reaction chd* → cyclo[CH2CHCHCHCHCH]* + H* on Ru(0001) precovered with 1.9 chd per nm², 1.59 nm² cell, chd: 1,3-cyclohexadiene | optB88-vdW//rev-vdW-DF2 (remark: the same calculation in rev-vdW-DF2 missed its lab check on clean surfaces' barriers; the clean surface's cell may differ in width) | change in transition-state energy from the clean surface, with both energies relative to the gas 0.45 eV